According to r2SCAN meta-GGA, a junction of two Si-terminated CaF2-type CoSi2(111) electrodes separated by a layer of C with an areal density of 3.3 atoms nm⁻² (listed from the bottom up, close-packed rows parallel, the two leads aligned) (remark: an idealized interface; a lower structure may exist) has a mean Bader partial charge of C in the interlayer of -2.09 e, a d_min(C-Si) of 1.98 angstrom and a d_min(C-Co) of 3.32 angstrom.
At the r2SCAN meta-GGA level, the fcc Rh(001)/C (6.9 atoms/nm²)/fcc Rh(001) interface (listed from the bottom up, close-packed rows parallel) (remark: an idealized interface) shows a mean Bader partial charge of C in the interlayer of -0.58 e and a d_min(C-Rh) of 1.95 angstrom.